compound & symmetry & case & functional & remark & result \\
\hline
loss of one Cl atom from adsorbed SiClF₃ to the surface, forming SiF₃* and Cl*, on Si-terminated NiSi₂(111) & - & - & r²SCAN+rVV10//rev-vdW-DF2 & the same calculation in rev-vdW-DF2 missed its lab check & activation energy (Ea) relative to the adsorbed reactant state 0.81 eV; energy of the activated complex relative to the reactant in the gas phase 0.52 eV \\
a-SiO₂ (4.1 OH/nm²) & - & reaction O-H* + Ru(cymene)(chd) → O-Ru(cymene)(chd·H)* (Ru(cymene)(chd) = (1,3-cyclohexadiene)(p-cymene)ruthenium) at a full inhibitor layer of (dimethylamino)trimethylsilane (bound by SiMe3(NMe2) + H* → SiC3H9* + C2H7N; 2.8 per nm²), less one molecule per cell,, 10 Pa gas pressure, 1.45 nm² cell & transition-state theory on HSE06-D3(BJ)//r²SCAN+rVV10 & not checked against measurements; an unconfirmed saddle; one patch of a glass that a learned potential made; the product can fall back, so it assumes a further step that takes 1 s; the slab has a lower form; with estimated vibrations & log10(r_net / s⁻¹) per site at 150 °C, competing reactions neglected -18.4; log10(r_net / s⁻¹) per site at 250 °C, competing reactions neglected -18.0; log10(r_net / s⁻¹) per site at 350 °C, competing reactions neglected -17.7 \\
(213̄2) twin boundary in hexagonal close-packed ruthenium & - & - & r²SCAN & this method missed its lab check & grain boundary energy 2.05 J m-2; excess volume per unit interface area 0.29 Å \\
the first transition state in the aqueous cleavage of the Si-H bond of Si(OSiH3)3-H (a cluster model of silicon's native oxide) by HF2⁻ & - & 3 further explicit waters, etchant at 1 mol/L, associative path; at this point: Si-F forms and Si-O forms & B3LYP-D4/C-PCM & - & internuclear distance of the scissile Si–H bond to the leaving group 1.480 Å; magnitude of the imaginary frequency ν‡ 74 cm-1 \\
NH₂/H-terminated Si(100)-(2×1) (one of each per dimer, all NH₂ on the same side of the dimer row) & - & reaction N-H* + Zr(NMe2)4 → N-Zr(NMe2)3* + HNMe2 (first ligand exchange), slab area 1.18 nm² per cell & rev-vdW-DF2//r²SCAN+rVV10 & r2SCAN+rVV10 missed its lab check on barriers & activation energy from the adsorbed state 0.42 eV; ΔE‡ relative to separated reactants -0.51 eV; reverse energy barrier from the product state before desorption 0.63 eV; overall activation energy (maximum energy increase from any state to any later state, including desorption) 0.61 eV \\
the reaction CuCl* → Cu* + Cl* on Al-terminated θ-CuAl2(001) precovered with 6.8 CH3 per nm² & - & 1.46 nm² cell & RPBE//rev-vdW-DF2 & the surface itself rearranges; the layer rearranges into a higher form than its reference, and a lower one may exist; an adsorbed state may be short-lived; the saddle has no imaginary mode on a rigid slab & activation energy (Ea) relative to the adsorbed reactant state 0.64 eV \\
TiO₂ (anatase, 8 f.u.) with Al on 2 of the Ti sites and 2 H in interstitial positions & - & most stable configuration found, fully relaxed cell, P21 symmetry, ideal anatase axes with a ≤ b & PBEsol on r²SCAN+rVV10 geometries & this method missed its lab check & optical relative permittivity parallel to a 5.98; ion-clamped dielectric constant along b 5.98; optical-frequency dielectric constant for E ∥ c 5.00 \\
Hf & P63/mmc & slip by 1/3[-12-10] on (10-11) & RPBE on r²SCAN geometries & not checked against measurements & unstable SFE with out-of-plane relaxation only 811 mJ/m² \\
H-loss channel forming CF₂I⁻ in DEA to gaseous CHF₂I & - & - & r²SCAN-D4//ωB97X-D3(BJ) & not checked against measurements & Eth (thermochemical, 0 K) 1.63 eV \\
Si-terminated HfSi(210) (lattice constants b < c < a) with adsorbed CH₃N & - & - & r²SCAN+rVV10//rev-vdW-DF2 & the same calculation in rev-vdW-DF2 missed its lab check & formation energy (gas-phase references: CH₄, NH₃, H₂) -0.14 eV \\
perovskite phase of GdScO₃ & - & (001) thin film, -3% in-plane biaxial strain, P21/m, pseudocubic setting with a ≤ b, single domain, clamped cell, 0 K & r²SCAN+rVV10 with PBEsol's Born charges and ε∞ & not checked against measurements & lowest principal static dielectric constant 18.6; second-largest principal static dielectric constant 26.2; highest principal value of the static permittivity tensor 29.8 \\
an O vacancy with added 2 H near the interface of HfO2 on Si(001) & - & 0.3 Å into the amorphous HfO2 from interface 1, the upper (001) face of Si against HfO2 & HSE & one site in one model; the defect moves or rebonds away from this site; a nearby site is lower; not checked against measurements & binding energy against dissociation into 2 free H atoms (positive = bound), with charge 0 conserved 4.73 eV; binding energy (positive if bound) relative to 2 free H atoms (Fermi level at the CBM of Si) 4.73 eV \\
the gas-phase dissociation V(SiH3)Cl3 → V(SiH3)Cl2 + Cl & - & - & CCSD(T)//ωB97X-D3(BJ) & not checked against measurements; some of this molecule's thresholds have a large triples correction & bond dissociation energy at 0 K 3.63 eV \\
the gas-phase dissociation IrH(PF3)2⁺ → Ir(PF3)2 + H⁺ & - & - & ωB97M-V//ωB97X-D3(BJ) & not checked against measurements & dissociation energy at 0 K 8.85 eV \\
YAlGe & Cmcm & r2SCAN structure, axes a < c < b & r²SCAN with spin–orbit coupling + Boltzmann transport with a constant mean free path & the same calculation in r2SCAN missed its lab check; so anisotropic that a polycrystal's value can lie far from the mean & 295 K Hall concentration (unsigned, from the mean Hall coefficient) 1.58 ×10²² cm⁻³; Hall mobility at 295 K divided by the mean free path in nm 1.88 cm²/(V s) \\
gas-phase reaction AlH(CH3)Cl → Al(CH2)Cl + H2 & - & - & CCSD(T)//PBE0-D3(BJ) & the same calculation in ωB97M-V missed its lab check on main-group barriers & enthalpy of activation at 298 K for a single step 304.0 kJ/mol \\
low-density a-InGaZnO₄ (5.24 g/cm³) with interstitial H & - & sample-averaged, Fermi level at the conduction band minimum (n-type limit), ½H₂ reference & HSE06 (relaxed in HSE06) & a learned potential made the glass; the activation energy is too high, to judge by measurements & formation energy of the most stable site plus percolation barrier for migration, charge +1 0.44 eV \\
hydroxylated α-Al₂O₃(0001) termination with 15.3 μ-OH/nm² & - & Al atom (bonded to O and 2 C, and to O of the surface) of intact adsorbed AlMe2(OiPr), adsorbed at an areal density of 0.73/nm² & HSE06 ΔSCF on r²SCAN+rVV10 geometries & its lab check passed, but had no case like this; its calibration, in a metal, may not carry over & Al 2p3/2 XPS binding energy referred to the vacuum level of the surface before adsorption and calibrated to a single measured peak 77.14 eV \\
gas-phase DI channel e⁻ + TeF₅ → 2e⁻ + TeF₄⁺ + F & - & - & PBE0-D3(BJ)//ωB97X-D3(BJ) & not checked against measurements & Eth (thermochemical, 0 K) 13.76 eV \\
Cl occupying the oxygen site in amorphous 2:3:1 In-Ga-Zn oxide & - & O site, defect-free cell: d(O–Ga) = 1.86 Å, d(O–Zn) = 2.05 Å, d(O–In) = 2.10, 2.30 Å & r²SCAN & a learned potential made the glass; not checked against measurements; one site in one model; the ion has left its site, so it's more like an interstitial near a neutral vacancy & trap depth Ec − Et (+1/−1) -0.48 eV \\
amorphous Si₃N₄ with 4.3 NH₂ and 4.3 NH per 100 Å² of surface & - & MoO2Cl2 adsorbed on a full inhibitor layer of benzoic acid (bound by PhCOOH + NH2* → C7H5O2* + NH3; 4.3 per nm²), simulation cell cross-section 1.16 nm² & optB88-vdW//r²SCAN+rVV10 & not checked against measurements; one patch of a glass that a learned potential made; the slab has a lower form & molecular adsorption energy (negative if bound) -0.51 eV \\
gas-phase dissociation SiCl2(OMe2)⁻ (in loosely held pieces) → SiCl2⁻ + Me2O & - & - & ωB97M-V//ωB97X-D3(BJ) & not checked against measurements & dissociation energy at 0 K 0.26 eV \\
gaseous Ti(NMe2)(OH)⁻ & - & doublet, anion of: (dimethylamido)(hydroxo)titanium & ωB97X-D3(BJ) & - & vibrational zero-point energy 2.517 eV \\
free-standing slab model of the anatase (I41/amd) TiO₂ (112) surface containing 6 cation layers & - & no adsorbates & r²SCAN+rVV10 & not checked against measurements; these methods wrongly put other TiO2 phases below rutile & energy relative to bulk rutile (P42/mnm) 353.7 meV per cation; excess energy of the underlying bulk polymorph over bulk rutile (P42/mnm) -4.3 meV per cation \\
GeSi3 & P-4m2 & Ti on Si's site, an ordered alloy, on the 2g site with 2 Si + 2 Ge neighbours at a mean 2.38 Å & HSE & a charge may not be stable; this method missed its lab check & highest thermodynamically stable charge state 0.00 e; minimum stable charge state -1 e \\
gas-phase dissociative electron attachment e⁻ + [Cu(iPr-amd)]2 → Cu(iPr-amd)⁻ (rearranged) + Cu(iPr-amd) & - & iPr-amd: N,N'-diisopropylacetamidinato & PBE0-D3(BJ)//ωB97X-D3(BJ) & not checked against measurements & Eth (thermochemical, 0 K) 3.39 eV \\
adsorbed Co(CO)₂ on Si-terminated CoSi₂(111) & - & - & rev-vdW-DF2 & - & Bader net charge Q_ads -0.48 e; change in work function due to adsorption of one adsorbate per 1.12 nm² 0.32 eV; top harmonic vibrational frequency of the adsorbed species 2016 cm-1 \\
wurtzite GaN & - & oxygen substituting for nitrogen adjacent to a gallium monovacancy (ON–VGa), charge +1, spin 3/2, about Cs symmetry, nucleus: Ga with 4 N at 1.93 to 1.94 Å, 1.93 Å from the atom with the most spin, mean of 2 alike, the higher in isotropic coupling's size of 2 such & HSE & a state with opposed spins is lower; the ground state is unsure & CQ(⁶⁹Ga) 11.0 MHz; quadrupole asymmetry parameter 0.35; Voronoi spin population of the atom -0.004 electrons; PAW-sphere s spin population of the atom -0.006 electrons; p-projected spin magnetization within the atom's PAW sphere -0.011 electrons; atomic d spin population ρd (PAW sphere) 0.010 electrons \\
Cl-covered W(110) (3.5 Cl atoms per nm² on the terrace) & - & etch step *WO2 + *Cl → WO2Cl(g) (the W is an adatom, and takes Cl from the terrace), 1.13 nm^2 surface supercell & r²SCAN+rVV10 & the open-shell product is less sure & ΔZPE of reaction with the products at infinite separation -0.04 eV \\
2H-MoS₂ (P63/mmc) doped on the Mo site to V/(V + Mo) = 12.5% (2.3×10²¹ cm⁻³) & - & layered bulk, neutral dopants in a periodic supercell, undoped r2SCAN+rVV10 lattice parameters, without SOC & TASK on r²SCAN+rVV10 geometries & not checked against measurements & εv − εF for the undoped host with a jellium background at matched hole concentration 0.735 eV \\
monoclinic ZrO₂ & P2₁/c, monoclinic & aluminum substituting for zirconium (AlZr), total magnetic moment 1 μB for q = 0 and 0 μB for q = -1 & DD-r²SCAN & the same atoms are lower as another defect; such barriers missed their lab check, and real ones can be far lower & classical activation energy for electron capture at charge 0, from the CC diagram 2.31 eV \\
TaSn₂ & Fddd, orthorhombic & r2SCAN-relaxed structure, a < b < c & HSE06 + Boltzmann transport with a constant mean free path & not checked against measurements & orbital MR (B ⊥ I, Bλ = 100 T nm, three-axis average) 4.6 %; orbital MR (B ⊥ I, Bλ = 1000 T nm, three-axis average) 92 %; longitudinal Lorentz-force magnetoresistance Δρ/ρ0 (three-axis mean, B × mean free path = 100 T nm) 2.1 %; longitudinal Lorentz-force magnetoresistance Δρ/ρ0 (three-axis mean, B × mean free path = 1000 T nm) 28 % \\